formula, case, functional, remark, result
cyclo[C(C(CH2)2)CCHC(CH3)CHCH]_ad → cyclo[C(C(CH)(CH2))CCHC(CH3)CHCH]_ad + H_ad on the (10-15) surface of Ru, -, optB88-vdW//rev-vdW-DF2, not checked against measurements, reaction energy (each species adsorbed separately) -0.36 eV
bare Mo(110), "reaction Mo(PhEt)2 → C16H19Mo* + H* (by C-H scission; Mo(PhEt)2 = bis(ethylbenzene)molybdenum) at a full inhibitor layer of acetic acid (bound by AcOH → C2H3O* + O* + ½ H2; 3.9 per nm²), less one molecule per cell,, 1.54 nm² cell", optB88-vdW//r2SCAN+rVV10, "not checked against measurements; the inhibitors move aside, over an unknown barrier", reaction energy (from the separated reactants to the adsorbed products) -1.92 eV